Task: estimate the r2SCAN result for cubic CaHg₃ in Pm-3m, No. 221 (no spin).
Answer: energy of formation -0.41 eV/atom
In experiments on CaHg3 (P63/mmc), the formation enthalpy is -180 kJ/mol (298 K, Knudsen effusion mass spectrometry).

Task: estimate the r2SCAN+U result for RbFeCl4 in I41/a.
Answer: energy of formation -1.51 eV/atom

Q: What does r2SCAN give for NH4SnI5 in R3m (no spin)?
A: The energy of formation is -0.39 eV/atom.

Task: estimate the r2SCAN+rVV10 result for CsScCl4 in P-62m.
Answer: energy of formation -2.47 eV/atom

Q: What does r2SCAN give for rhombohedral SrHf(BO₃)₂ in R-3c, No. 167?
A: The energy of formation is -3.20 eV/atom.

Q: What does r2SCAN+U give for AlMoO(PO4)2 in I4cm?
A: The energy of formation is -2.59 eV/atom.

Q: What does r2SCAN+U+rVV10 give for WHICl in P21/m?
A: The energy of formation is -0.28 eV/atom.

Q: What does r2SCAN give for monoclinic MgP₄ in P2₁/c, No. 14?
A: The energy of formation is -0.40 eV/atom.

Task: estimate the r2SCAN result for hexagonal RbMnH₃ in P6₃/mmc, No. 194.
Answer: energy of formation -0.17 eV/atom

Q: What does vdW-DF3-opt2 give for tetragonal LuOBr in P4/nmm, No. 129?
A: The energy of formation is -2.97 eV/atom.

Task: estimate the r2SCAN+U result for orthorhombic CaNiMn₂O₆ in Cmmm, No. 65.
Answer: energy of formation -2.00 eV/atom

Q: What does r2SCAN+U give for tetragonal KNiO₂ in P4₁2₁2, No. 92?
A: The energy of formation is -1.19 eV/atom.

Task: estimate the r2SCAN+U result for tetragonal Sr₂TiRuO₆ in I4/m, No. 87.
Answer: energy of formation -2.81 eV/atom

Q: What does r2SCAN+U give for Al7CrO10(OH)4 in P21?
A: The energy of formation is -2.77 eV/atom.

Q: What does r2SCAN give for BaB2O4 in C2?
A: The energy of formation is -2.88 eV/atom.

Q: What does r2SCAN+U give for LiBiFe2O6 in Fdd2?
A: The energy of formation is -1.42 eV/atom.